Calculated properties

| formula | space group | system | theory | remark | result |
|---|---|---|---|---|---|
| Cd3Ga2SnO8 | Cm, no. 8 | N dopant on an O site (site 4 of 8), 6.25% N-doped | GGA-PBE | - | net spin magnetization integrated over the cell 1 Bohr magnetons; maximum site-projected spin moment 0.219 Bohr magnetons |
| CuAu-ordered Ga2PAs | - | neutral P interstitial, 32-atom supercell | GGA-PBEsol | - | net spin magnetization integrated over the cell 0.926 Bohr magnetons; maximum site-projected spin moment 0.126 Bohr magnetons |
| HfTiS4 | P-3m1, no. 164 | As dopant on a S site (next to 3 Ti), 1 of 16 replaced | HSE | doubtful | net spin magnetization integrated over the cell 0.003 Bohr magnetons; maximum site-projected spin moment 0.006 Bohr magnetons |
| L12 MnNi3 | Pm-3m | neutral C interstitial, 32-atom cell | GGA-PBEsol | - | net spin magnetization integrated over the cell 36.08 Bohr magnetons; maximum site-projected spin moment 3.069 Bohr magnetons |
| BaSi6N8 | Imm2, no. 44 | C dopant on a N site (site 1 of 3), 12.5% C-doped | r²SCAN+D4 | - | net spin magnetization integrated over the cell 1 Bohr magnetons; maximum site-projected spin moment 0.338 Bohr magnetons |
| ScAlN2 | P3m1 | Si substituting for N (next to 3 Al and 1 Sc), 1 in 18 | GGA-PBEsol | - | net spin magnetization integrated over the cell 1 Bohr magnetons; maximum site-projected spin moment 0.201 Bohr magnetons |
| NaLiNb2O6 | R3, no. 146 | Ru dopant on a Nb site (site 2 of 2), 1 of 8 replaced | GGA-PBE | - | net spin magnetization integrated over the cell 3 Bohr magnetons |
| GeSi5N8 | I-4 | neutral Si vacancy (site 2 of 2), 28-atom cell | r²SCAN+D3(BJ)-ATM | - | net spin magnetization integrated over the cell 4 Bohr magnetons; maximum site-projected spin moment 0.465 Bohr magnetons |
| AlVC2 | P63mc | neutral V vacancy, 32-atom cell | revPBE | doubtful | net spin magnetization integrated over the cell 0.135 Bohr magnetons; maximum site-projected spin moment 0.028 Bohr magnetons |
| LiSi2N3 | Cmc21 | neutral H interstitial, 36-atom cell | DFT-LDA | - | net spin magnetization integrated over the cell 1 Bohr magnetons; maximum site-projected spin moment 0.081 Bohr magnetons |
| In5P3As2 | Cm | neutral P vacancy (site 2 of 2), 30-atom cell | GGA-PBEsol | doubtful | net spin magnetization integrated over the cell 0.443 Bohr magnetons; maximum site-projected spin moment 0.069 Bohr magnetons |
| AlGaP2 | P-4m2, no. 115 | Fe dopant on an Al site, 25% Fe-doped | GGA-PBE | - | net spin magnetization integrated over the cell 1.096 Bohr magnetons; maximum site-projected spin moment 0.933 Bohr magnetons |
| YSc3InN5 | I4mm, no. 107 | C dopant on a N site (next to 2 Sc and 4 Y), 1 of 25 replaced | r²SCAN | doubtful: the moment doesn't fit the electron count, so bands are partly filled on this k-mesh | net spin magnetization integrated over the cell 0.556 Bohr magnetons; maximum site-projected spin moment 0.283 Bohr magnetons |
| Hg2ZnS3 | P3m1, no. 156 | neutral Zn vacancy, 24-atom supercell | GGA-PBE | doubtful: the moment doesn't fit the electron count, so bands are partly filled on this k-mesh | net spin magnetization integrated over the cell 0.758 Bohr magnetons; maximum site-projected spin moment 0.074 Bohr magnetons |
| Be3ZnTe4 | R3m | Ag substituting for Be (site 1 of 3), 1 in 12 | DFT-LDA | doubtful | net spin magnetization integrated over the cell 0.209 Bohr magnetons; maximum site-projected spin moment 0.024 Bohr magnetons |
| MoSSe | P-6m2, no. 187 | neutral Mo antisite on the S site, 24-atom simulation cell, +2% equibiaxial strain parallel to (0001) | PBE+D2 | - | net spin magnetization integrated over the cell 2 Bohr magnetons; maximum site-projected spin moment 1.563 Bohr magnetons |
| In3GaS4 | P3m1, no. 156 | Hg dopant on an In site (site 1 of 3), 1 of 12 replaced | r²SCAN+rVV10 | doubtful | net spin magnetization integrated over the cell 0.443 Bohr magnetons; maximum site-projected spin moment 0.029 Bohr magnetons |
| EuPb3Te4 | Pm-3m, no. 221 | Sb dopant on a Te site (next to 6 Pb), 6.25% Sb-doped | revPBE | doubtful | net spin magnetization integrated over the cell 27.75 Bohr magnetons; maximum site-projected spin moment 6.993 Bohr magnetons |
| HfZrGe2O8 | I-4m2, no. 119 | Sb dopant on a Ge site (site 1 of 2), 1 of 6 replaced | GGA-PBEsol | doubtful: the moment doesn't fit the electron count, so bands are partly filled on this k-mesh | net spin magnetization integrated over the cell 0.776 Bohr magnetons; maximum site-projected spin moment 0.133 Bohr magnetons |
| In3GaSe3S | P3m1, no. 156 | I dopant on a Se site (site 1 of 3), 1 of 12 replaced | HSE | doubtful | net spin magnetization integrated over the cell 0.000 Bohr magnetons; maximum site-projected spin moment 0.000 Bohr magnetons |
| alpha-quartz GeO2 | P3221, no. 154 | neutral Ge vacancy, 27-atom supercell | r²SCAN+D3(BJ)-ATM | - | net spin magnetization integrated over the cell 4 Bohr magnetons; maximum site-projected spin moment 0.805 Bohr magnetons |
| NaLaOSe | R3m, no. 160 | As dopant on a Se site, 1 of 13 replaced | GGA-PBE | - | net spin magnetization integrated over the cell 1 Bohr magnetons; maximum site-projected spin moment 0.360 Bohr magnetons |
| β-TaNO | P21/c, no. 14 | C dopant on a N site, 1 of 8 replaced | GGA-PBE | - | net spin magnetization integrated over the cell 0.962 Bohr magnetons; maximum site-projected spin moment 0.142 Bohr magnetons |
| InGa2Al3As6 | Pm, no. 6 | neutral As vacancy (site 3 of 6), 24-atom supercell | DFT-LDA | doubtful | net spin magnetization integrated over the cell 0.305 Bohr magnetons; maximum site-projected spin moment 0.089 Bohr magnetons |
| Mo2SeTe3 | P3m1 | neutral Te vacancy (site 2 of 3), 24-atom cell | DFT-LDA | - | net spin magnetization integrated over the cell 0.094 Bohr magnetons; maximum site-projected spin moment 0.028 Bohr magnetons |
| LiBO2 | P21/c, no. 14 | neutral B vacancy, 32-atom supercell | GGA-PBEsol | - | net spin magnetization integrated over the cell 1 Bohr magnetons; maximum site-projected spin moment 0.439 Bohr magnetons |
| SnGe3O8 | Cmmm, no. 65 | neutral Ge vacancy (site 1 of 2), 24-atom supercell | GGA-PBE | - | net spin magnetization integrated over the cell 3.969 Bohr magnetons; maximum site-projected spin moment 0.567 Bohr magnetons |
| MgFe2SnO6 | R3, no. 146 | Bi dopant on a Mg site, 1 of 4 replaced | RPBE | doubtful | net spin magnetization integrated over the cell 0.255 Bohr magnetons; maximum site-projected spin moment 3.724 Bohr magnetons |
| Al3PAs2 | P3m1 | Ge substituting for P, under +1.2% of biaxial strain in the (0001) plane ({111} on the underlying cubic axes), 1 in 4 | SCAN | doubtful | net spin magnetization integrated over the cell 0.448 Bohr magnetons; maximum site-projected spin moment 0.039 Bohr magnetons |
| Li2CrF6 | P42/mnm, no. 136 | Sb dopant on a Cr site, 1 of 4 replaced | GGA-PBEsol | - | net spin magnetization integrated over the cell 7 Bohr magnetons; maximum site-projected spin moment 1.867 Bohr magnetons |
| Hf3ZrS6Se2 | Cm, no. 8 | Br dopant on a S site (site 5 of 6), 1 of 12 replaced | GGA-PBE | doubtful | net spin magnetization integrated over the cell 0.000 Bohr magnetons; maximum site-projected spin moment 0.000 Bohr magnetons |
| Li2MgMn3O8 | R-3m, no. 166 | neutral Mg antisite on the Mn site, 56-atom supercell | r²SCAN | - | net spin magnetization integrated over the cell 31 Bohr magnetons; maximum site-projected spin moment 2.561 Bohr magnetons |